compound; method; Ta–H distance in the product (broken bond) [Å]; MBO of the broken Ta–H bond in the product; Ta-Ge distance in the product (new bond) [Å]; Mayer bond order of the new Ta-Ge bond in the product; Ge-H distance in the product (new bond) [Å]; Mayer bond order of the new Ge-H bond in the product
gas-phase insertion TaH3Cp2 + GeH2 → TaH2(GeH3)Cp2; ωB97X-D3(BJ); 3.65; 0.02; 2.64; 0.98; 1.56; 0.93